Simulation summary

HSE06 hybrid DFT gives YbNi2Si2 (space group I4/mmm) (+0.75% biaxial strain in the (100) plane) a volume of 15.1 Å³/atom.
DFT (PBEsol) gives tetragonal LaTi2Ga2 (space group I4/mmm, tetragonal) a DOS near EF (about ±0.2 eV) of 1.133 states/eV per atom, a spin polarization around the Fermi energy of 7.79 % and a maximum spin magnetic moment on a single atom of 0.589 μB.
PET-OMat-S (machine-learned potential) predicts that Au3Sn6BiSb2 (space group C2/m) (remark: without LO-TO splitting) has a highest phonon wavenumber at q = 0 (without LO–TO splitting) of 119 cm^-1.
DFT-LDA gives monoclinic Ti4GaSn (space group C2/m, monoclinic) a volume of 16.3 Å³/atom.